Computed values

## bare (110) face of tungsten, HfCl4 adsorbed on a full inhibitor layer of methanethiol (bound by MeSH → CH3S* + ½ H2; 8.1 per nm²), less one molecule per cell,, 1.48 nm² supercell
transition-state theory on r2SCAN+rVV10 results
remark: not checked against measurements; the reference layer relaxed to a lower form; with estimated vibrations
log10 of the molecular desorption rate constant in s⁻¹ at 150 °C: 12.6

## methylated amorphous SiO2 with 2.8 × 10¹⁴ Si-CH3/cm² and 1.4 × 10¹⁴ OH/cm² (SiOCH model), tricarbonyl(1,3-cyclohexadiene)ruthenium adsorbed on a full inhibitor layer of acetic acid (bound by AcOH + OH* → C2H3O2* + H2O; 0.7 per nm²), 1.45 nm² supercell
transition-state theory on r2SCAN+rVV10 results
remark: not checked against measurements; one patch of a glass that a learned potential made; the slab may have a lower form; with estimated vibrations
log10 of the molecular desorption rate constant in s⁻¹ at 150 °C: 12.4

## a-Si3N4 with an areal density of 4.3 per nm² for NH2 and 4.3 per nm² for NH, H2O adsorbed on a full inhibitor layer of hexafluoroacetylacetone (enol) (bound by Hhfac + NH2* → C5HO2F6* + NH3; 1.7 per nm²), 1.16 nm² supercell
transition-state theory on rev-vdW-DF2//r2SCAN+rVV10 results
remark: r2SCAN+rVV10 missed its lab check on layers' densities and losses; one patch of a glass that a learned potential made; the slab has a lower form
log10 of the molecular desorption rate constant in s⁻¹ at 150 °C: 12.9

## bare Cu(111), Hf(NO3)4 adsorbed on a full inhibitor layer of aniline (bound by aniline → C6H6N* + ½ H2; 5.4 per nm²), less one molecule per cell,, 1.48 nm² cell
transition-state theory on optB88-vdW//r2SCAN+rVV10 results
remark: not checked against measurements; with estimated vibrations
log10 of the molecular desorption rate constant in s⁻¹ at 150 °C: 11.1
log10 of the molecular desorption rate constant in s⁻¹ at 250 °C: 12.4

## amorphous HfO2 with 6.7 OH per nm², bis(ethylcyclopentadienyl)ruthenium adsorbed on a full inhibitor layer of acetic acid (bound by AcOH + OH* → C2H3O2* + H2O; 6.7 per nm²), less one molecule per cell,, 1.19 nm² cell
transition-state theory on rev-vdW-DF2//r2SCAN+rVV10 results
remark: not checked against measurements; one patch of a glass that a learned potential made; with estimated vibrations
log10 of the molecular desorption rate constant in s⁻¹ at 150 °C: 12.4

## a-Al2O3 slab with 7.2 surface OH per nm², tetrakis(dimethylamido)hafnium adsorbed on a full inhibitor layer of bis(dimethylamino)dimethylsilane (bound by SiMe2(NMe2)2 + H* → SiC4H12N* + C2H7N; 1.8 per nm²), 1.11 nm² supercell
transition-state theory on HSE06-D3(BJ)//r2SCAN+rVV10 results
remark: not checked against measurements; one patch of a glass that a learned potential made; the slab has a lower form; with estimated vibrations
log10 of the molecular desorption rate constant in s⁻¹ at 150 °C: 12.3

## bare TiN(100), tricarbonyl(2,3-dimethylbutadiene)ruthenium adsorbed on a full inhibitor layer of acetylacetone (enol) (bound by Hacac → C5H7O2* + ½ H2; 3.4 per nm²), 1.78 nm² cell
transition-state theory on optB88-vdW//r2SCAN+rVV10 results
remark: not checked against measurements; its electronic state is in doubt; with estimated vibrations
log10 of the molecular desorption rate constant in s⁻¹ at 150 °C: 12.1

## bare (110) face of molybdenum, bis(tert-butylimido)bis(dimethylamido)molybdenum adsorbed on a full inhibitor layer of ethanol (bound by EtOH → C2H5O* + ½ H2; 5.9 per nm²), 1.54 nm² supercell
transition-state theory on optB88-vdW//r2SCAN+rVV10 results
remark: not checked against measurements; with estimated vibrations
log10 of the molecular desorption rate constant in s⁻¹ at 150 °C: 9.3
log10 of the molecular desorption rate constant in s⁻¹ at 250 °C: 11.3
log10 of the molecular desorption rate constant in s⁻¹ at 350 °C: 12.6

## bare (0001) face of ruthenium, tricarbonyl(trimethylenemethane)ruthenium adsorbed on a full inhibitor layer of 1-hexyne (bound by BuCCH → C6H9* + ½ H2; 6.3 per nm²), less one molecule per cell,, 1.57 nm² supercell
transition-state theory on optB88-vdW//r2SCAN+rVV10 results
remark: not checked against measurements; with estimated vibrations
log10 of the molecular desorption rate constant in s⁻¹ at 150 °C: 12.2

## amorphous MoO3 with 4.1 OH per nm² (a model of molybdenum's native oxide), tricarbonyl(trimethylenemethane)ruthenium adsorbed on a full inhibitor layer of 3-hexyne (bound by hexyne + H* → C6H11*; 2.7 per nm²), 1.46 nm² cell
transition-state theory on r2SCAN+rVV10 results
remark: not checked against measurements; one patch of a glass that a learned potential made; with estimated vibrations
log10 of the molecular desorption rate constant in s⁻¹ at 150 °C: 12.5

## 2×1-reconstructed Si(100) with both atoms of each dimer terminated by one H apiece, acetylacetone (enol) adsorbed, 1.18 nm² supercell
transition-state theory on ωB97M-V//r2SCAN+rVV10 results
remark: not checked against measurements
log10 of the molecular desorption rate constant in s⁻¹ at 150 °C: 11.9
log10 of the molecular desorption rate constant in s⁻¹ at 250 °C: 12.9

## amorphous Ta2O5 with 4.7 OH per nm², HfCl4 adsorbed on a full inhibitor layer of (dimethylamino)trimethylsilane (bound by SiMe3(NMe2) + H* → SiC3H9* + C2H7N; 3.9 per nm²), 1.27 nm² cell
transition-state theory on HSE06-D3(BJ)//r2SCAN+rVV10 results
remark: not checked against measurements; one patch of a glass that a learned potential made; the slab has a lower form; with estimated vibrations
log10 of the molecular desorption rate constant in s⁻¹ at 150 °C: 11.0
log10 of the molecular desorption rate constant in s⁻¹ at 250 °C: 12.1
log10 of the molecular desorption rate constant in s⁻¹ at 350 °C: 12.7